Computed values

CaO in P63/mmc, (11-20) surface, 9.9 Å film
functional: hybrid DFT (HSE06)
E<sub>vac</sub> − E<sub>CBM</sub>: 1.09 eV
experimental value: CaO (Fm-3m): electron affinity = 0.8 eV (approximate)

La6AlSb2 in P-62m
functional: DFT (PBEsol)
density of states within about 0.2 eV of the Fermi energy: 1.219 states/eV per atom
isotropic shear modulus μ (Hill approximation): 17.65 GPa
VRH-averaged elastic modulus E: 47.52 GPa
C11: 72.57 GPa
C12: 35.73 GPa
C13: 44.79 GPa

Al<sub>5</sub>RuTaTi in P4/mmm, H<sub>i</sub><sup>×</sup> defect, 32-atom cell, from the pure elements
functional: mBEEF
remark: doubtful: it includes the strain energy of another functional's geometry
formation energy: 0.30 eV

Sb4SiSe2S6 in R3m
functional: DFT (PBEsol)
remark: doubtful
CBM effective mass: 0.28 m_0